{"compound": "PtPd₃Ge₂Si₂", "space_group": "Pm, #6", "method": "DFT (PBEsol)", "density of states N(E) averaged over approximately EF ± 0.4 eV [states/eV per atom]": 0.271, "ΔH_mix relative to Pd₂GeSi (Pmn21) and Pt₂GeSi (Pmn21) [meV/atom]": -9.221}
{"compound": "Al₂CuAg", "space_group": "P4mm, #99", "method": "DFT (PBEsol)", "remark": "doubtful", "density of states N(E) averaged over approximately EF ± 0.4 eV [states/eV per atom]": 0.397}
{"compound": "TaSiC2", "space_group": "P3m1", "method": "DFT (PBE)", "density of states N(E) averaged over approximately EF ± 0.4 eV [states/eV per atom]": 0.258}
{"compound": "Si₂CGe", "space_group": "R3m, #160", "system": "arsenic dopant on a germanium site, 1 out of 7", "method": "DFT (PBEsol)", "density of states N(E) averaged over approximately EF ± 0.4 eV [states/eV per atom]": 0.222}